Computed values

formula; space group; functional; shear modulus [GPa]; Young's modulus [GPa]
tetragonal LaNi2GeSb; P4/nmm; r2SCAN+rVV10; 42; 113
orthorhombic Co2Ge (dicobalt germanide); Pnma; GGA-PBEsol; 90; 236
rhombohedral ordered CdSe0.25S0.75; R3m; r²SCAN; 17; 45
rhombohedral HgGa4As4S; R3m; r²SCAN; 40; 101